{"compound": "gas-phase dissociation SiMeCl2⁻ → SiCl2 + CH3⁻", "method": "ωB97M-V//ωB97X-D3(BJ)", "remark": "not checked against measurements", "reaction energy for dissociation at 0 K [eV]": 4.14}
{"compound": "I loss from VI₄⁺ to give VI₃⁺ in the gas phase", "method": "ωB97M-V//ωB97X-D3(BJ)", "remark": "not checked against measurements; includes a large, rough spin-orbit shift; unsure, as CCSD(T) disagrees; the double hybrid and the other functionals disagree", "reaction energy for dissociation at 0 K [eV]": 1.61}
{"compound": "gas-phase dissociation ZnEt(NEt2)⁻ → ZnEt + NEt2⁻", "method": "ωB97M-V//ωB97X-D3(BJ)", "remark": "not checked against measurements; the ion is at best metastable", "reaction energy for dissociation at 0 K [eV]": 1.94}
{"compound": "gas-phase dissociation AlMe(OSiH3)⁺ → AlMe⁺ + SiH3O", "method": "ωB97M-V//ωB97X-D3(BJ)", "remark": "not checked against measurements", "reaction energy for dissociation at 0 K [eV]": 5.41}
{"compound": "gas-phase dissociation InMe2(CH2tBu)⁻ → InMe(CH2tBu) + CH3⁻", "method": "ωB97M-V//ωB97X-D3(BJ)", "remark": "not checked against measurements", "reaction energy for dissociation at 0 K [eV]": 2.98}
{"compound": "gas-phase dissociation GaMe2(iPr)⁻ → GaMe2 + iPr⁻", "method": "ωB97M-V//ωB97X-D3(BJ)", "remark": "not checked against measurements; the ion is at best metastable", "reaction energy for dissociation at 0 K [eV]": 3.03}
{"compound": "gas-phase dissociation SbH2(NEtMe)⁺ → SbH2 + NEtMe⁺ (rearranged)", "method": "ωB97M-V//ωB97X-D3(BJ)", "remark": "not checked against measurements; the ion is at best metastable", "reaction energy for dissociation at 0 K [eV]": -0.32}
{"compound": "gas-phase dissociation GaMe2(GeH3)⁻ → GaMe2⁻ + GeH3", "method": "ωB97M-V//ωB97X-D3(BJ)", "remark": "not checked against measurements", "reaction energy for dissociation at 0 K [eV]": 2.29}